DFT results

Within harmonic transition-state theory on optB88-vdW//rev-vdW-DF2, the reaction O2* → 2 O* on Mo/N-terminated β-Mo2N(001) (remark: the same calculation in rev-vdW-DF2 missed its lab check on barriers; it probably has a faster way to split; no saddle, as the path falls straight to the products; a reactant or product has no intact minimum) is found to have a log10(k$_{rev}$/s⁻¹) at 300 °C, per site at unit coverages of -19.7. Within harmonic transition-state theory on rev-vdW-DF2, the reaction chain-C6* → 2 CCC* on Si-terminated tetragonal MoSi2(112) (chain-C6: a chain of bare carbon atoms) (remark: this method missed its lab check on barriers; the surface itself rearranges) is found to have a log10(k$_{rev}$/s⁻¹) at 300 °C, per site at unit coverages of -5.6. Ti(CH$_2$)Cl$_3$* → TiCl$_3$* + CH$_2$* on TiSi$_2$(021) (C49, Si-term., a < c < b) was studied in harmonic transition-state theory on optB88-vdW//rev-vdW-DF2 (remark: the same calculation in rev-vdW-DF2 missed its lab check on barriers; the surface itself rearranges), where its log10(k$_{rev}$/s⁻¹) at 300 °C, per site at unit coverages equals 6.6. Within harmonic transition-state theory on r2SCAN+rVV10//rev-vdW-DF2, the Langmuir–Hinshelwood step MoF$_5$* + AlH$_3$F* → MoHF$_5$* + AlH$_2$F* on Mo(110) (remark: the same calculation in rev-vdW-DF2 missed its lab check on barriers; only an estimate, as no saddle converged; a reactant or product has no intact minimum) is found to have a log10(k$_{rev}$/s⁻¹) at 300 °C, per site at unit coverages of 2.9. the reaction cyclo[CH2CH2CH2CH2CH2]* → cyclo[CH2CH2CH2CH2CH]* + H* on Rh(111) was studied in harmonic transition-state theory on RPBE//rev-vdW-DF2, where its log10(k$_{rev}$/s⁻¹) at 300 °C, per site at unit coverages equals 9.2 and its log10 of the reactive sticking probability at 300 °C equals -12.4. the reaction Al(CH3)2(Cp)* → Al(CH3)2* + (Cp)* on Al-terminated Al3Ti(110) was studied in harmonic transition-state theory on rev-vdW-DF2 (remark: this method missed its lab check on barriers; a reactant or product has no intact minimum), where its log10(k$_{rev}$/s⁻¹) at 300 °C, per site at unit coverages equals 4.4. the reaction Al(CH3CH(CH2)CH3)(EtCp)* → Al(EtCp)* + CH3CH(CH2)CH3* on Al/Co-terminated CoAl(110) was studied in harmonic transition-state theory on r2SCAN+rVV10//rev-vdW-DF2 (remark: the same calculation in rev-vdW-DF2 missed its lab check on barriers; the slab's lower magnetic state isn't used), where its log10(k$_{rev}$/s⁻¹) at 300 °C, per site at unit coverages equals 5.1. Within harmonic transition-state theory on RPBE//rev-vdW-DF2, the reaction Ru(C6H6)(tmm)* → Ru(cyclo[CCHCHCHCHCH])(tmm)* + H* on Ru(0001) (tmm: trimethylenemethane) is found to have a log10(k$_{rev}$/s⁻¹) at 300 °C, per site at unit coverages of -10.5 and a log10 of the reactive sticking probability at 300 °C of -11.1. Within harmonic transition-state theory on optB88-vdW//rev-vdW-DF2, Al(C$_2$H$_5$)$_2$(ads) + TiF$_4$(ads) → Al(C$_2$H$_5$)$_2$F(ads) + TiF$_3$(ads) on Al-terminated γ-TiAl(110) (remark: the same calculation in rev-vdW-DF2 missed its lab check on barriers; a reactant or product has no intact minimum) is found to have a log10(k$_{rev}$/s⁻¹) at 300 °C, per site at unit coverages of 12.2. the elementary step CH$_3$NCH* + * → CH$_2$NCH* + H* on TaSi$_2$(10$\bar{1}$2) with Si termination was studied in harmonic transition-state theory on r2SCAN+rVV10//rev-vdW-DF2 (remark: the same calculation in rev-vdW-DF2 missed its lab check on barriers; the surface itself rearranges), where its log10(k$_{rev}$/s⁻¹) at 300 °C, per site at unit coverages equals 1.0. the reaction chain-C6* → 2 CCC* on Si-terminated PtSi(011) (axes b < a < c) (chain-C6: a chain of bare carbon atoms) was studied in harmonic transition-state theory on r2SCAN+rVV10//rev-vdW-DF2 (remark: the same calculation in rev-vdW-DF2 missed its lab check on barriers; the surface itself rearranges), where its log10(k$_{rev}$/s⁻¹) at 300 °C, per site at unit coverages equals 5.1. AlH(CH$_3$)F(ads) → Al(CH$_3$)F(ads) + H(ads) on IrAl(110) with mixed Al/Ir termination was studied in harmonic transition-state theory on RPBE//rev-vdW-DF2 (remark: no saddle was found on the path), where its log10(k$_{rev}$/s⁻¹) at 300 °C, per site at unit coverages equals 11.8 and its log10 of the reactive sticking probability at 300 °C equals 0.0.